First-principles data

Calculations on the (11-20) surface of In2GaAl2P5 in R3m (6.0 Å film) with r2SCAN0+D4 yield a calculated energy band gap of 2.09 eV.